At the PBE level, Mg3Cd3Te5Se (space group Cm) shows a density of 4.567 g/cm³, a mean distance to the nearest neighbour of 2.748 Å, a lattice constant a of 7.935 Å, a lattice constant b of 13.77 Å, a lattice constant c of 7.504 Å and a β of the conventional cell of 90.06 °. According to PBE, the (100) facet of MnP-type iridium monosilicide (space group Pnma) (13.9 Å slab) has a density of states within about 0.2 eV of the Fermi level of 0.582 states/eV per atom. According to PBEsol, a (110)-oriented slab of indium phosphide (InP) (~8 Å thick, outermost P replaced by N) has an ionization potential of 4.87 eV. At the PBE level, the (11-20) surface of Ge3SSeTe (space group P3m1) (7.9 Å film) (remark: doubtful: it includes the strain energy of another functional's geometry) shows a surface energy of 0.11 J/m². At the SevenNet-0 (machine-learned potential) level, PbSn<sub>3</sub>Cs<sub>4</sub>F<sub>12</sub> (space group Im-3m) shows an energy of formation of -2.47 eV per atom. At the PBEsol level, the (11-20) surface of LiSbTe2 (space group P-3m1) (8.5 Å film) shows an ionization potential of 4.71 eV. According to PET-MAD-S 1.6 (machine-learned potential), the (100) facet of TlCu<sub>2</sub>Se<sub>2</sub> (space group I4/mmm) (7.6 Å slab) has a surface energy of 0.42 J/m². According to PBE+D3, the (10-10) facet of cinnabar-type cadmium telluride (17.0 Å slab) has an ionization potential of 4.65 eV. Measurements on CdTe (F-43m) find an ionisation energy of 5.9 eV (photoemission threshold).